compound & symmetry & case & theory & effective mass of electrons [m₀] \\
\hline
Mg3Zn3In2N2S6 & #29 & carriers: electrons & HSE06 with spin-orbit coupling where it matters, over all directions & 0.31 \\
HgCdS2 & #33 & carriers: electrons & HSE06 with spin-orbit coupling where it matters, over all directions & 0.13 \\
Mg4HgAl2Te8 & I-4m2 & - & r²SCAN+rVV10, without spin-orbit coupling, over all directions & 0.17 \\